Task: estimate the SG4 result for rhombohedral ZrTe2 (R-3m).
Answer: computed bandgap energy 0.00 eV

Q: What does vdW-DF-C09 give for orthorhombic TaRh2 (Cmcm) (in the TaPt2 lattice)?
A: The computed bandgap energy is 0.00 eV.

Q: What does r2SCAN+SOC give for MoRu2Cu (P4/mmm)?
A: The computed bandgap energy is 0.00 eV.

Task: estimate the r2SCAN result for tetragonal Sc2MoO6 (I-42m).
Answer: computed bandgap energy 3.49 eV